[SevenNet-0 (machine-learned potential)] tetragonal Ta7Mo (I4/mmm): ΔH_f = -0.1 eV atom⁻¹
[r²SCAN] hexagonal Sr2Au3Al6 (P-62m): ΔH_f = -0.6 eV atom⁻¹
[PET-MAD-S 1.6 (machine-learned potential)] orthorhombic KTlInF7 (Amm2): ΔH_f = -2.6 eV atom⁻¹
[PET-MAD-S 1.6 (machine-learned potential)] monoclinic Ba2Cu2HfS5 (C2/m): ΔH_f = -1.7 eV atom⁻¹
[GGA-PBEsol] orthorhombic CuPd5AuSn (Amm2): ΔH_f = -0.3 eV atom⁻¹
[GGA-PBEsol] hexagonal hafnium nitride (HfN) (P6_3/mmc): ΔH_f = -1.9 eV atom⁻¹; vs observed: HfN (Fm-3m): formation enthalpy = -369.3 kJ/mol (298 K)
[GGA-PBEsol] ScSbSe (P4/nmm): ΔH_f = -1.1 eV atom⁻¹
[PET-OMat-S (machine-learned potential)] tetragonal SrPdAgSi2 (I-4m2): ΔH_f = -0.5 eV atom⁻¹